First-principles data

DFT-r2SCAN run on Sc2N(11-20) slab (R-3m), 4.8-Å-thick slab finished: computed band gap E_g = 0.00 eV
BEEF-vdW run on Mg8La, (110) slab, t_film ≈ 14 Å, surface ∥ parent {100}_cubic finished: electronic density of states near the Fermi level (within about 0.2 eV) = 0.631 states/eV per atom